{"compound": "F-atom loss on electron ionization of gaseous ZrF2(NH2) (products: ZrF(NH2)⁺ + F + 2 e⁻)", "method": "PBE0-D3(BJ)//ωB97X-D3(BJ)", "remark": "not checked against measurements", "thermochemical onset at 0 K [eV]": 13.36}
{"compound": "non-crystalline Al2O3 with 7.2 surface OH groups per square nanometer", "system": "reaction WF6 → WF5* + F* at a full inhibitor layer of aniline (bound by aniline + OH* → C6H6N* + H2O; 4.5 per nm²), 1.11 nm² supercell", "method": "HSE06-D3(BJ)//r2SCAN+rVV10", "remark": "not checked against measurements; a higher saddle may lie on the way; one patch of a glass that a learned potential made; the slab has a lower form", "apparent activation energy relative to the separated reactants [eV]": 2.30, "ΔE‡ (from the adsorbed state) [eV]": 2.59, "ΔE_TS, inhibited minus uninhibited surface, each at its best site [eV]": 3.80}
{"compound": "aqueous Si(NH2)2(OH)-OSiH3 + H3PO4 reaction (Si–O cleavage, silicon oxynitride cluster model)", "system": "with 3 extra explicit water molecules and 1 M etchant, via an associative route", "method": "ωB97M-V/SMD//B3LYP-D4", "remark": "this method missed its lab check; probably overstates the barrier, as another protonated group would leave first; a lower path may exist", "activation free energy at 25 °C (largest rise from the reactants or any earlier minimum) [kJ/mol]": 72.4, "lg(k/s⁻¹) per bond from Eyring theory at 25 °C and c(etchant) = 1 mol/L": 0.1, "decimal logarithm of the second-order Eyring rate coefficient per bond in dm³ mol⁻¹ s⁻¹ at 25 °C and infinite dilution": 10.0}
{"compound": "Si_Al substitution at the CSL Σ3 (112)[1-10] symmetric tilt boundary in Al3Sc with the L1_2 structure", "system": "one Al atom replaced by solute per 1.64 nm² of GB, 1.8 Å from the boundary plane", "method": "r2SCAN meta-GGA", "remark": "not checked against measurements", "E_seg relative to a substitutional site in bulk Al3Sc (negative if bound) [eV]": -0.23}
{"compound": "ZnO", "system": "Nb_Zn defect, charge +3, defect conc. 1E20 cm-3, w/o free-carrier scattering", "method": "r2SCAN + T-matrix and Boltzmann transport", "remark": "this method missed its lab check on dopants that give free carriers; the defect's scattering is probably a little low; the change in the bonds probably reaches beyond the atoms calculated", "phonon thermal conductivity normal to the c-axis at 300 K [W m⁻¹ K⁻¹]": 23.5, "κ_ph(300 K) along c [W m⁻¹ K⁻¹]": 22.8}
{"compound": "the gas-phase oxidative addition Ru(tmm)(CO)2 + SiH4 → RuH(SiH3)(tmm)(CO)2", "system": "tmm: trimethylenemethane", "method": "ωB97X-D3(BJ)", "remark": "a species has a lower, rearranged form; the bond is only partly broken in the product", "Δ_rS(298 K, 1 bar) [J/(mol K)]": -143.6, "zero-point vibrational energy contribution to the heat of reaction [kJ/mol]": 9.5}
{"compound": "gas-phase reaction AlMe2(OiPr) + NH3 → AlMe2(NH2) + iPrOH", "method": "transition-state theory on ωB97M(2)//PBE0-D3(BJ)", "remark": "not checked against measurements; the saddle lies below the separated products; the reactants first form a complex; the barrier from the reactants' complex may be much higher", "log10(k_obs/s⁻¹) under pseudo-first-order conditions, 100 Pa co-reactant, 200 °C": 3.1, "log10(k_obs/s⁻¹) under pseudo-first-order conditions, 100 Pa co-reactant, 300 °C": 3.7, "log10(k_obs/s⁻¹) under pseudo-first-order conditions, 100 Pa co-reactant, 400 °C": 3.5}
{"compound": "gas-phase reaction Si(OMe)3(OiPr) → SiH(OMe)3 + Me2CO", "method": "CCSD(T)//PBE0-D3(BJ)", "remark": "not checked against measurements", "one-step activation enthalpy at 298 K [kJ/mol]": 298.8}
{"compound": "an adlayer of atomic N on Al/Co-terminated CoAl(110)", "system": "0.91 nm² cell", "method": "rev-vdW-DF2", "remark": "not checked against measurements; the surface itself rearranges; lies above a mixture of thinner and denser layers in rev-vdW-DF2", "adsorbate formation energy averaged over the layer, 8.8 nm⁻², with the chemical potential set by N2(g) [eV]": -0.26}
{"compound": "Zn(C6H5O7)(OH)(H2O)²⁻ (aq)", "system": "distorted trigonal bipyramidal, singlet, ligand bound by 1 alcohol OH and 2 carboxyl O, protonated at coordinated alcohol O; ligand, in any protonation state: citrate", "method": "B3LYP-D4/C-PCM with no outer waters", "shortest distance from Zn to a coordinated carboxyl O atom [Å]": 2.027, "maximum Zn–O(carboxyl) bond distance [Å]": 2.044, "bond length from Zn to the ligand's alcohol OH [Å]": 2.188, "length of the Zn–O(H) bond [Å]": 1.913, "bond length R(Zn–OH₂) [Å]": 2.198}
{"compound": "gas-phase dissociation Te(NH2)(NEtMe)⁺ → Te(NH2)⁺ + NEtMe", "method": "ωB97M-V//ωB97X-D3(BJ)", "remark": "not checked against measurements; a ground state's spin is unsure; the ion is at best metastable", "energy of dissociation at 0 K [eV]": 2.80}
{"compound": "a-Si3N4 with an areal density of 4.3 per nm² for NH2 and 4.3 per nm² for NH", "system": "tricarbonyl(2,3-dimethylbutadiene)ruthenium adsorbed on a full inhibitor layer of acetylacetone (enol) (bound by Hacac + NH2* → C5H7O2* + NH3; 3.4 per nm²), less one molecule per cell,, 1.16 nm² supercell", "method": "r2SCAN+rVV10", "remark": "not checked against measurements; one patch of a glass that a learned potential made; the slab has a lower form", "molecular ΔE_ads (negative for binding) [eV]": -0.78}
{"compound": "missing Si atom near the interface of SiO2 on the polar faces of 4H-SiC", "system": "in 4H-SiC at a depth of 6.4 Å from its C-face (000-1) interface with SiO2 (no. 2), 4 C in the site's first shell", "method": "HSE06 hybrid DFT", "remark": "one site in one model", "total spin magnetic moment (q = -4) [μ_B]": 0.00, "shortest C-C distance across the vacancy in charge state -4 [Å]": 3.40}
{"compound": "ZrRhGe", "space_group": "Pnma", "system": "r2SCAN-relaxed structure, b < a < c", "method": "r2SCAN + spin-orbit coupling + Boltzmann transport with a constant mean free path", "remark": "the same calculation in r2SCAN missed its lab check", "single-band carrier concentration at 295 K from the absolute value of the mean R_H [×10²² cm⁻³]": 7.32, "Hall mobility per nanometre of carrier mean free path (T = 295 K) [cm²/Vs]": 0.491}
{"compound": "non-crystalline Ta2O5 with 4.7 surface OH groups per square nanometer", "system": "bis(ethylcyclopentadienyl)ruthenium adsorbed on a full inhibitor layer of bis(dimethylamino)dimethylsilane (bound by SiMe2(NMe2)2 + H* → SiC4H12N* + C2H7N; 3.1 per nm²), less one molecule per cell,, surface cell area 1.27 nm², p = 10 Pa", "method": "transition-state theory on r2SCAN+rVV10", "remark": "not checked against measurements; one patch of a glass that a learned potential made; the slab has a lower form; with estimated vibrations", "log10 of the equilibrium fractional coverage of the molecular (non-dissociated) precursor state at 250 °C, ignoring its reactions": -7.9}
{"compound": "HiPr-amd adsorbed on Co/Si-terminated CoSi2(110)", "system": "HiPr-amd: N,N'-diisopropylacetamidine", "method": "detailed balance with unit sticking on optB88-vdW//rev-vdW-DF2", "remark": "the same calculation in rev-vdW-DF2 missed its lab check on binding energies", "log10 of the thermal desorption rate constant k_des in s⁻¹ at 200 °C": 1.4, "log10 of the thermal desorption rate constant k_des in s⁻¹ at 300 °C": 4.7, "log10 of the thermal desorption rate constant k_des in s⁻¹ at 400 °C": 7.0}